Q: What does DFT-r2SCAN give for Cu5La4Sb8 in P4mm, #99?
A: The real relative permittivity (n² − k²) at 633 nm is 6.6 and the imaginary part of the dielectric function at 633 nm is 19.

Task: estimate the r2SCAN+rVV10 result for InK3I4 in Cmmm, #65.
Answer: 3p orbital population per K atom (occupied states) 6.0, DOS-weighted average of E − E_VBM over occupied K 3p states -13.30 eV, 5s orbital population per In atom (occupied states) 2.0, DOS-weighted average of E − E_VBM over occupied In 5s states -2.49 eV, 5p orbital population per In atom (occupied states) 1.0 and 5p orbital population per I atom (occupied states) 5.6